Simulation summary

A (001) film of WNbSi4 (about 12 Å thick, with Ge for the outermost Si) was studied in WC, where its D(E) averaged from about 0.2 eV below to about 0.2 eV above E_F equals 0.477 states/eV per atom.
Within GGA-PBEsol, CoFeMn (space group P3m1) (remark: doubtful) is found to have a D(E) averaged from about 0.2 eV below to about 0.2 eV above E_F of 1.362 states/eV per atom, a mean carrier speed at the Fermi energy of 2.896 10⁵ m/s, a spin polarisation of the electronic states near the Fermi level of -3.58 % and a max. atomic spin moment m_s of 0.828 Bohr magnetons.
Within GGA-PBE, a (100) slab of TiHfN (space group Pmn21) (4.7 Å film) is found to have a D(E) averaged from about 0.2 eV below to about 0.2 eV above E_F of 1.015 states/eV per atom.
Within RPBE, the (11-20) surface of MoP (space group P-6m2) (9.6 Å film) is found to have a D(E) averaged from about 0.2 eV below to about 0.2 eV above E_F of 0.879 states/eV per atom.
Within GGA-PBEsol, a (110) slab of CsCl-type ruthenium monosilicide (space group Pm-3m) (8.2 Å film) is found to have a D(E) averaged from about 0.2 eV below to about 0.2 eV above E_F of 0.404 states/eV per atom.
Within AM05, TiWO4 (space group I-4m2) is found to have a D(E) averaged from about 0.2 eV below to about 0.2 eV above E_F of 0.316 states/eV per atom.
Within r2SCAN+rVV10, AuCu4 (space group R-3m) is found to have a D(E) averaged from about 0.2 eV below to about 0.2 eV above E_F of 0.284 states/eV per atom.
Within GGA-PBE, Cu2SrSb2 (space group P4/nmm) is found to have a D(E) averaged from about 0.2 eV below to about 0.2 eV above E_F of 0.326 states/eV per atom.
The (110) surface of rock-salt ScN (space group Fm-3m) (7.9 Å film) was studied in RPBE, where its D(E) averaged from about 0.2 eV below to about 0.2 eV above E_F equals 0.116 states/eV per atom.
Co5Ge2Si3 (space group P4/mmm) was studied in r2SCAN meta-GGA, where its D(E) averaged from about 0.2 eV below to about 0.2 eV above E_F equals 0.305 states/eV per atom, its spin polarisation of the electronic states near the Fermi level equals -10.65 % and its max. atomic spin moment m_s equals 0.917 Bohr magnetons.
Within GGA-PBEsol, Al6Cu (space group C2/m) is found to have a D(E) averaged from about 0.2 eV below to about 0.2 eV above E_F of 0.386 states/eV per atom.
Within DFT-LDA, a nanosheet of InYCl2 (space group R3m) (3 layers) is found to have a D(E) averaged from about 0.2 eV below to about 0.2 eV above E_F of 0.997 states/eV per atom.
Within optB88-vdW, the (10-10) surface of HfZr2N3 (space group P-3m1) (5.6 Å film) is found to have a D(E) averaged from about 0.2 eV below to about 0.2 eV above E_F of 0.506 states/eV per atom.
Within RPBE, a (001) slab of rocksalt hafnium(III) nitride (6.8 Å film) is found to have a D(E) averaged from about 0.2 eV below to about 0.2 eV above E_F of 0.305 states/eV per atom.
Within GGA-PBE, a (101) slab of Tl2Au (space group I4/mcm) (9.1 Å film) (remark: doubtful) is found to have a D(E) averaged from about 0.2 eV below to about 0.2 eV above E_F of 0.453 states/eV per atom.
Within WC, a (010) slab of PtTiSi2 (space group P21/m) (3.7 Å film) is found to have a D(E) averaged from about 0.2 eV below to about 0.2 eV above E_F of 0.609 states/eV per atom.
Within r2SCAN meta-GGA, a (11-20) slab of PtPdF6 (space group R-3) (5.3 Å film) is found to have a D(E) averaged from about 0.2 eV below to about 0.2 eV above E_F of 1.116 states/eV per atom.
The (10-10) surface of TaAl (space group R-3m) (5.1 Å film) was studied in GGA-PBE, where its D(E) averaged from about 0.2 eV below to about 0.2 eV above E_F equals 0.837 states/eV per atom.
A (010) surface slab of titanium monosilicide (about 7 Å thick) was studied in GGA-PBEsol, where its D(E) averaged from about 0.2 eV below to about 0.2 eV above E_F equals 0.686 states/eV per atom.
A (10-10) film of TaW2 (about 8 Å thick ({211} on the underlying cubic axes), with Nb for the outermost W) was studied in GGA-PBEsol, where its D(E) averaged from about 0.2 eV below to about 0.2 eV above E_F equals 0.967 states/eV per atom.
A (001) surface slab of Ni2V (about 8 Å thick, with Ag for the outermost Ni) was studied in GGA-PBEsol, where its D(E) averaged from about 0.2 eV below to about 0.2 eV above E_F equals 0.861 states/eV per atom.
Within GGA-PBEsol, a (11-20) surface slab of AsP (about 9 Å thick, with Sb for the outermost As) (remark: doubtful: the cells may differ in a second way, such as a distortion that only some of them made, so their differences needn't come from the stated change) is found to have a D(E) averaged from about 0.2 eV below to about 0.2 eV above E_F of 0.140 states/eV per atom.
Within GGA-PBEsol, the (10-10) surface of AlCu (space group R-3m) (6.3 Å film) is found to have a D(E) averaged from about 0.2 eV below to about 0.2 eV above E_F of 0.331 states/eV per atom.
Within DFT-LDA, a sheet of Ga2SbAs (space group P4mm) (1 layer) (remark: doubtful) is found to have a D(E) averaged from about 0.2 eV below to about 0.2 eV above E_F of 0.209 states/eV per atom.